Calculated properties

transition-state theory on rev-vdW-DF2//r2SCAN+rVV10 (no better than guessing on published processes) gives the initial uptake of (cyclopentadienyl)tris(dimethylamido)hafnium after the inhibitor trimethylamine (100 Pa; a full layer wherever it stays) on clean Ru(0001) compared with amorphous HfO₂ with an OH density of 6.7 nm⁻² (p_precursor = 10 Pa) (remark: this method missed its lab check on sticking probabilities; first steps on ideal surfaces, not a film's selectivity; one patch of a glass that a learned potential made; this approach missed its lab check on selectivity; uptake on Ru(0001) may be too high) a log10 of the ratio of the uptake rate on Ru(0001) to that on HfO₂ at 150 °C of -19.2, a log10 of the ratio of the uptake rate on Ru(0001) to that on HfO₂ at 250 °C of -17.6 and a log10 of the ratio of the uptake rate on Ru(0001) to that on HfO₂ at 350 °C of -16.2.